Calculated properties

monoclinic barium aluminum zirconium oxide BaAl₂ZrO₆ (space group P2₁/c, monoclinic), -2.4% equibiaxial strain in (001) | HSE06@PBE | calculated smallest direct gap: 5.753 eV
GaAlBSb3 (space group Cm) | HSE | calculated smallest direct gap: 0.984 eV | hole mass (harmonic mean over directions): 0.147 m_e | shear modulus (Hill average): 44.25 GPa | Young's modulus (Hill average): 108.8 GPa | Poisson's ratio (Hill average): 0.229 | Vickers hardness (empirical estimate): 6.682 GPa
monoclinic C₁₄H₁₈Au₂Cl₄N₂ (space group C2/m, monoclinic) | HSE06+D3 | calculated smallest direct gap: 2.740 eV
cubic scandium carbide Sc₄C₃ (space group I-43d, cubic), +1% equibiaxial strain in (001) | MS2 | calculated smallest direct gap: 0.590 eV
GeSi5 (space group P3m1) | HSEsol | calculated smallest direct gap: 1.423 eV
trigonal scandium copper aluminum oxide Sc₂CuAlO₅ (space group P3m1, trigonal) | GW (G₀W₀@r2SCAN) | calculated smallest direct gap: 1.220 eV
triclinic C₂₆H₁₀F₂N₄S₂ (space group P-1, triclinic), under 3 GPa | HSE06+D3 | calculated smallest direct gap: 0.971 eV
trigonal Ge₃SeTe₂ (space group P-3m1, trigonal) | GLLB-SC | calculated smallest direct gap: 0.632 eV